With PBE+D3(BJ), we obtain for a freestanding sheet of Hg<sub>2</sub>PBr (space group R3m) (2-layer-thick film) a DOS within ~0.2 eV of E<sub>F</sub> of 0.119 states/eV per atom.
Calculations on a thin film exposing the (110) face of titanium dioxide (t ≈ 12 Å, outermost O atoms replaced with Se) with GGA-PBEsol yield a DOS within ~0.2 eV of E<sub>F</sub> of 0.475 states/eV per atom and a maximum site-projected spin moment of 0.131 μB.
With PW91, we obtain for ThCr2Si2-type Pd<sub>2</sub>BaAs<sub>2</sub> (100) (4.5 Å thick film) (remark: doubtful) a DOS within ~0.2 eV of E<sub>F</sub> of 0.556 states/eV per atom.
With r²SCAN+rVV10, we obtain for NbVCO (space group R3m) a DOS within ~0.2 eV of E<sub>F</sub> of 0.435 states/eV per atom and a ⟨v<sub>F</sub>⟩ of 4.597 10⁵ m/s.